DFT results

* ordered Ga0.25Al0.75P [P-43m], Fe(Al) defect, an ordered alloy: r2SCAN with HSE06 band edges (remark: such peaks were too low in GaN; this method missed its lab check on levels) photoluminescence peak energy for radiative recombination of a valence-band hole with the defect in charge state -1 1.26 eV
* silicon carbodiimide nitride (Si2CN4) [Aea2], Bi(Si) defect: r2SCAN with HSE06 band edges + a polaron self-interaction correction (remark: such peaks were too low in GaN; this method missed its lab check on levels) emission maximum assuming radiative electron capture by a center of charge 0 2.98 eV